First-principles data

Within PBEsol on HSE06 geometries, Hf-site Co (CoHf) in ordered Hf₀.₅Zr₀.₅O₂ [Pc] (polar orthorhombic phase, Hf and Zr in alternate (001) planes, charge -2, spin 3/2, about C1 symmetry, nucleus: Zr with 7 O at 1.98 to 2.29 Å, 3.6 Å from the atom with the most spin) (remark: hardly checked against measurements for such a metal; the isotropic part lacks core polarization) is found to have a ⁹¹Zr anisotropic hyperfine coupling constant b (A∥ = a + 2b) of 0.28 MHz.
Within RPBE//rev-vdW-DF2, SiH₂I₂(ads) → SiH₂I(ads) + I(ads) on Si-terminated TaSi₂(101̄2), N(CH₃)₂-precovered at 3.9 nm⁻² (cell cross-section 1.53 nm^2) (remark: the surface itself rearranges; the layer rearranges into a higher form than its reference, and a lower one may exist; an adsorbed state may be short-lived; only an estimate, as no saddle converged) is found to have an Ea of the reverse step, with the products adsorbed apart as the reference of 1.99 eV.